First-principles data

With r2SCAN, we obtain for HfB₁₂ in Fm3̄m an E_f of -0.20 eV/atom.